Computed values

[PBEsol] Si: the Si(001) surface with 4 Cl and 2 Si added, structure f34b58: energy relative to the starting structure = -0.56 eV